First-principles data

aluminum nitride, nitrogen–silicon defect pair (N_i–Si_Al), charge +1, spin 1/2, about Cs symmetry, nucleus: Al with 4 N at 1.87 to 1.88 Å, 3.7 Å from the atom with the most spin, mean of 2 alike by PBEsol on HSE06 geometries → ²⁷Al nuclear quadrupole coupling constant (NQCC) 2.40 MHz, ∫(ρ↑ − ρ↓) dV over the atom's Voronoi cell 0.001 electrons
3R-MoS2 (R3m), interstitial Ru by HSE06 (remark: a lower state may be missing; less sure for a partly filled d or f shell; a charge may not be stable; this method missed its lab check) → charge-state transition level (1-/2-) under the CBM 0.14 eV